Calculated properties

Task: estimate the DD-r2SCAN result for Si replacing Al complexed with Hf replacing Al in alpha-alumina (lowest-energy configuration for each charge state) (remark: the pair may not be bound; not checked against measurements).
Answer: lowest principal elastic dipole moment at charge +2 and EF = Ev (positive sign: defect expands the lattice) 8.3 eV, intermediate principal double-force moment of the defect (elastic dipole, positive = expansive), charge +2, Fermi level at the top of the valence band 11.3 eV and largest eigenvalue of the defect force-dipole tensor at charge +2, with the Fermi level at the valence band edge (positive when the defect expands the lattice) 23.7 eV

Q: What does DD-r2SCAN give for Li at an interstitial site complexed with C replacing Si in alpha-quartz silica (lowest-energy configuration for each charge state) (remark: not checked against measurements)?
A: The lowest principal elastic dipole moment at charge -1 and EF = Ev (positive sign: defect expands the lattice) is -5.6 eV, the intermediate principal double-force moment of the defect (elastic dipole, positive = expansive), charge -1, Fermi level at the top of the valence band is 7.5 eV and the largest eigenvalue of the defect force-dipole tensor at charge -1, with the Fermi level at the valence band edge (positive when the defect expands the lattice) is 12.2 eV.

Task: estimate the HSE06 result for Si on Hf's site next to Si on Hf's site in monoclinic HfO2 in P21/c (in its lowest form at each charge) (remark: not checked against measurements).
Answer: lowest eigenvalue of the elastic dipole tensor in charge state 0 (positive for lattice expansion) -14.8 eV, P2 (q = 0), elastic dipole tensor eigenvalue with P1 ≤ P2 ≤ P3 (positive for expansion) -10.2 eV and largest principal value of the elastic dipole tensor in charge state 0 (positive for lattice expansion) 3.3 eV

Q: What does r2SCAN give for B on Ga's site next to a vacancy of Ga in wurtzite GaN in P63mc (in its lowest form at each charge) (remark: the spin is unsure; not checked against measurements)?
A: The lowest eigenvalue of the elastic dipole tensor in charge state 0 (positive for lattice expansion) is -15.2 eV, the P2 (q = 0), elastic dipole tensor eigenvalue with P1 ≤ P2 ≤ P3 (positive for expansion) is -14.4 eV and the largest principal value of the elastic dipole tensor in charge state 0 (positive for lattice expansion) is -8.5 eV.

Task: estimate the r2SCAN result for Pt at an interstitial site in cubic diamond (carbon) (in the lowest-energy configuration along its migration path) (remark: a rival form or path lies close; this method missed its lab check).
Answer: lowest eigenvalue of the elastic dipole tensor in charge state 0 (positive for lattice expansion) 52.1 eV, P2 (q = 0), elastic dipole tensor eigenvalue with P1 ≤ P2 ≤ P3 (positive for expansion) 60.1 eV and largest principal value of the elastic dipole tensor in charge state 0 (positive for lattice expansion) 97.7 eV

Task: estimate the r2SCAN result for Os on Zn's site in wurtzite ZnO in P63mc (in its lowest form at each charge) (remark: not checked against measurements).
Answer: lowest principal elastic dipole moment at charge +2 and EF = Ev (positive sign: defect expands the lattice) 8.0 eV, intermediate principal double-force moment of the defect (elastic dipole, positive = expansive), charge +2, Fermi level at the top of the valence band 12.8 eV and largest eigenvalue of the defect force-dipole tensor at charge +2, with the Fermi level at the valence band edge (positive when the defect expands the lattice) 12.8 eV

Q: What does HSE06 give for P replacing Si complexed with Al replacing Si in sinoite (disilicon dinitride oxide) (lowest-energy configuration for each charge state) (remark: not checked against measurements)?
A: The lowest eigenvalue of the elastic dipole tensor in charge state 0 (positive for lattice expansion) is 0.4 eV, the P2 (q = 0), elastic dipole tensor eigenvalue with P1 ≤ P2 ≤ P3 (positive for expansion) is 1.2 eV and the largest principal value of the elastic dipole tensor in charge state 0 (positive for lattice expansion) is 3.1 eV.

Task: estimate the r2SCAN result for a substitutional Sb dopant complexed with a substitutional N dopant in silicon (Si) (lowest-energy configuration for each charge state).
Answer: lowest eigenvalue of the elastic dipole tensor in charge state 0 (positive for lattice expansion) -13.7 eV, P2 (q = 0), elastic dipole tensor eigenvalue with P1 ≤ P2 ≤ P3 (positive for expansion) -13.7 eV and largest principal value of the elastic dipole tensor in charge state 0 (positive for lattice expansion) 7.6 eV